Q: What does DFT-PBE give for the H2N–Si(μ-CH2)Si–OH dimer structure strained by −1%?
A: The strain and steric energy is 0.24 eV per dimer and the ionization potential is 3.82 eV.

Q: What does VASP (PBEsol) give for strained Si (ε = +0.11%) with As concentration 1.2×10¹⁵ cm⁻³ (remark: the next with an even envelope)?
A: The energy gap to the next level is 5.94 meV.

Q: What does PET-MAD (on structures that it relaxed, not DFT) give for the (001) Y6FeSb2 surface (Pmm2)?
A: The energy barrier for dissociating gaseous N2 on the surface from a machine learning force field (MLFF), with structures optimised by the same model is 0.00 eV and the N2 dissociation barrier from the adsorbed state, with energies and relaxed structures from a machine-learned interatomic potential is 0.80 eV.

Task: estimate the RPBE result for the (001) ErNiBC surface (P4/nmm) (remark: on (001), nearest to C and Er).
Answer: RPBE activation energy for CO* dissociation 1.13 eV, RPBE energy barrier for dissociative chemisorption of CO(g) 0.21 eV, final-state energy EFS for CO dissociation (adjacent fragments, RPBE) 0.11 eV and ETS for CO dissociation in RPBE 0.21 eV

Task: estimate the DFT-PBEsol result for a H_i center in HfNi2Si2 (I4/mmm).
Answer: H binding energy (one added atom) -0.53 eV, relaxation volume Ω_rel of an interstitial hydrogen atom 2.4 Å³ and difference in total cell magnetic moment (with minus without one interstitial H atom) 0.00 μB

Q: What does DFT (r2SCAN) give for rock-salt europium sulfide (Fm-3m)?
A: The magnetization M is 3.50 μB/atom.
In the lab, EuS (Fm-3m) shows a saturation moment per atom of 3.5 μB (NaCl type, low temperature).

Task: estimate the HSE (25% exact exchange in Si, 33% in Ge) defect energies with mass action result for Si grown at 1200 °C and doped with B to 10^20 cm⁻³.
Answer: log10 of the hole concentration in cm⁻³ 20.00, log10 concentration at the solubility limit (at./cm³) 19.68 and μ − μ_sat 0.175 eV

Task: estimate the r2SCAN+rVV10 result for the (001) BaCaAs surface (I4/mmm).
Answer: surface energy σ 0.41 J m-2

Q: What does PBEsol ΔSCF give for SrMgP2O7 (strontium magnesium pyrophosphate) (P21)?
A: The Stokes shift energy of trivalent cerium is 0.27 eV.

Q: What does r2SCAN+rVV10 give for Ra3SiO (Pnma)?
A: The ρ_calc is 7.16 g cm⁻³, the decomposition energy ΔEd (compound minus competing phases) is 19 meV atom⁻¹ and the cohesive energy Ec is 3.79 eV/atom.

Task: estimate the HSE06+D3 result for PbSiF6 (lead fluorosilicate) (R-3m).
Answer: magnetization M 0.00 μB/atom

Q: What does DFT-PBE give for the (0001) BaAuSi surface (P-6m2)?
A: The work function is 1.48 eV.

Q: What does DFT (r2SCAN) give for AcSBr (R-3m)?
A: The magnetization M is 0.00 μB/atom.

Task: estimate the DFT (r2SCAN) result for HgZr2TiS6 (P3m1).
Answer: magnetization M 0.00 μB/atom

Q: What does r2SCAN+rVV10 give for LiIrS2 (P-3m1)?
A: The volume per atom is 15.7 Å3/atom.

Task: estimate the r2SCAN+rVV10 result for PbZr3Si4O16 (P-4m2) (remark: without LO-TO splitting).
Answer: highest optical phonon frequency at Γ 1050 1/cm